First-principles data

cubic perovskite BaZrO<sub>3</sub>, neutral vacant zirconium site, supercell of 40 atoms by PBEsol (remark: doubtful: the moment doesn't fit the electron count, so bands are partly filled on this k-mesh) → total spin moment per cell 3.334 μB, maximum local spin moment 0.391 μB
Y2ScGaN4 (space group R3m), neutral Y vacancy (site 1 of 2), 32-atom cell by PBEsol (remark: doubtful: the moment doesn't fit the electron count, so bands are partly filled on this k-mesh) → total spin moment per cell 0.509 μB, maximum local spin moment 0.109 μB
GeSiO<sub>4</sub> (space group C222<sub>1</sub>), nitrogen at the oxygen position (site 2 of 2), doped with 6.25% nitrogen by PBE → total spin moment per cell 1 μB
omeiite (OsAs2) (space group Pnnm), Mn substituting for Os, under +0.5% of biaxial strain in the (010) plane, 1 in 8 by PBE → total spin moment per cell 1.056 μB, maximum local spin moment 1.477 μB
B<sub>2</sub>NP (space group R3m), neutral boron-on-phosphorus antisite defect, supercell of 52 atoms by LDA (remark: doubtful) → total spin moment per cell 0.103 μB, maximum local spin moment 0.024 μB
In<sub>2</sub>CS (space group R3m), mercury at the indium position (3-fold site), doped with 7.14% mercury by PBEsol (remark: doubtful: the moment doesn't fit the electron count, so bands are partly filled on this k-mesh) → total spin moment per cell 0.627 μB, maximum local spin moment 0.060 μB
Mg4S3Te (space group Pm), Bi substituting for Te (site 2 of 2), 1 in 4 by RPBE+D3 (remark: doubtful) → total spin moment per cell 0.332 μB, maximum local spin moment 0.110 μB
InGaN<sub>2</sub> (space group P3m1), neutral gallium self-interstitial, supercell of 48 atoms by SCAN (remark: doubtful: the moment doesn't fit the electron count, so bands are partly filled on this k-mesh) → total spin moment per cell 0.875 μB, maximum local spin moment 0.128 μB
Bi<sub>2</sub>GeO<sub>5</sub> (space group Cmc2<sub>1</sub>), neutral fluorine interstitial, supercell of 32 atoms by r2SCAN+rVV10 → total spin moment per cell 1 μB, maximum local spin moment 0.256 μB
Al5GaN6 (space group P31m), C substituting for N (site 2 of 3), 16.7% C by PBE+D3(BJ) → total spin moment per cell 1 μB, maximum local spin moment 0.414 μB
Al<sub>4</sub>P<sub>3</sub>N (space group P-43m), germanium at the phosphorus position, substituted fraction x = 1/12 by PBEsol (remark: doubtful: the moment doesn't fit the electron count, so bands are partly filled on this k-mesh) → total spin moment per cell 0.870 μB, maximum local spin moment 0.210 μB
Ruddlesden-Popper Ba<sub>2</sub>ZrO<sub>4</sub>, bismuth at the zirconium position, substituted fraction x = 1/5 by vdW-DF-cx → total spin moment per cell 1 μB, maximum local spin moment 0.186 μB
cubic Y2O3 (space group Ia-3), neutral Y vacancy (site 2 of 2), 40-atom cell by LDA → total spin moment per cell 3 μB, maximum local spin moment 0.248 μB
AlBN<sub>2</sub> (space group Cm), zinc at the boron position (site 3 of 3), doped with 16.7% zinc by mBJ (remark: doubtful) → total spin moment per cell 1 μB
SnSi5C6 (space group R3), neutral Si vacancy (site 3 of 3), 24-atom cell by revPBE (remark: doubtful: the moment doesn't fit the electron count, so bands are partly filled on this k-mesh) → total spin moment per cell 1.609 μB, maximum local spin moment 0.556 μB
H<sub>2</sub>MnO<sub>2</sub> (space group C2/m), neutral hydrogen self-interstitial, supercell of 30 atoms by rSCAN (remark: doubtful) → total spin moment per cell 0.044 μB, maximum local spin moment 4.552 μB
SiGe3O8 (space group C2), In substituting for Si, 1 in 4 by PBEsol → total spin moment per cell 1 μB, maximum local spin moment 0.175 μB
6H-PbI2 (space group P3m1), Te substituting for I (site 3 of 6), 1 in 24 by rVV10 → total spin moment per cell 1 μB, maximum local spin moment 0.305 μB
Ga<sub>4</sub>Al<sub>3</sub>As<sub>7</sub> (space group Cm), lead at the gallium position (site 3 of 4), substituted fraction x = 1/12 by PW91 (remark: doubtful) → total spin moment per cell 0.286 μB, maximum local spin moment 0.045 μB
ScAlN2 (space group P3m1), O substituting for N (site 2 of 6), 1 in 18 by r2SCAN → total spin moment per cell 0.975 μB, maximum local spin moment 0.083 μB
zircon-type YPO<sub>4</sub>, neutral vacant yttrium site, supercell of 36 atoms by LDA → total spin moment per cell 3 μB, maximum local spin moment 0.427 μB
La<sub>3</sub>YO<sub>6</sub> (space group P3m1), nitrogen at the oxygen position (site 3 of 6), substituted fraction x = 1/18 by LDA → total spin moment per cell 1 μB
Ga<sub>6</sub>PAs<sub>5</sub> (space group P3m1), silicon at the gallium position (site 4 of 6), substituted fraction x = 1/18 by PBE (remark: doubtful) → total spin moment per cell 0.408 μB, maximum local spin moment 0.030 μB
zinc-blende SiGe (space group F-43m), In substituting for Si, 1 in 27 by LDA (remark: doubtful) → total spin moment per cell 0.234 μB, maximum local spin moment 0.018 μB
MgCdTe2 (space group P3m1), As substituting for Te (next to 3 Cd and 1 Mg), 1 in 18 by r2SCAN (remark: doubtful) → total spin moment per cell 0.498 μB, maximum local spin moment 0.090 μB
LaYAl<sub>2</sub>O<sub>6</sub> (space group R32), neutral vacant aluminum site, supercell of 40 atoms by PBE → total spin moment per cell 3 μB, maximum local spin moment 0.398 μB
MoSeTe (space group P-6m2), antimony at the tellurium position, substituted fraction x = 1/8 by r2SCAN+D3(BJ) (remark: doubtful: the moment doesn't fit the electron count, so bands are partly filled on this k-mesh) → total spin moment per cell 0.750 μB, maximum local spin moment 0.104 μB
Cd2Zn3S5 (space group R3m), Sb substituting for S (site 1 of 5), 6.67% Sb by PBE (remark: doubtful: the moment doesn't fit the electron count, so bands are partly filled on this k-mesh) → total spin moment per cell 0.553 μB, maximum local spin moment 0.129 μB
Si<sub>9</sub>Ge<sub>3</sub>N<sub>16</sub> (space group P1), neutral vacant nitrogen site (site 7 of 16), supercell of 28 atoms by PBE → total spin moment per cell 1 μB, maximum local spin moment 0.162 μB
Sc3AlN4 (space group C2/m), neutral Sc vacancy (site 1 of 2), 32-atom cell by PBE (remark: doubtful) → total spin moment per cell 0.378 μB, maximum local spin moment 0.072 μB
In<sub>2</sub>GaAlO<sub>6</sub> (space group P-6m2), cadmium at the aluminum position, substituted fraction x = 1/4 by WC (remark: doubtful: a missing or small moment may come from starting with too little spin, or none) → total spin moment per cell 0.000 μB, maximum local spin moment 0.000 μB
InAl<sub>5</sub>N<sub>6</sub> (space group P3m1), germanium at the aluminum position (site 1 of 5), doped with 20% germanium by PBEsol (remark: doubtful) → total spin moment per cell 0.086 μB, maximum local spin moment 0.016 μB